Simulation summary

crystal	space group	case	functional	remark	isotropic ¹¹⁵In hyperfine coupling a [MHz]	axial ¹¹⁵In hyperfine coupling b (A∥ = a + 2b) [MHz]
bixbyite In2O3	Ia-3	F on O's site next to interstitial F, charge +1, spin 1/2, about C1 symmetry, nucleus: In with 6 O at 2.08 to 2.26 Å, 2.16 Å from the atom with the most spin	PBEsol on HSE06 geometries	the isotropic part lacks core polarization	-98.1	-1.64